{"formula": "isolated slab with 8 metal-atom layers built from bulk P42/nmc HfO2 in the (001) orientation", "case": "each surface loses 2 O per 25 Å² cell and gains 2 F per O lost, hkl referred to a 3.6 × 3.6 × 5.2 Å cell", "xc": "r2SCAN+rVV10", "remark": "not checked against measurements", "parent bulk phase energy with the monoclinic (P21/c) bulk set to zero [meV per cation]": 127.8}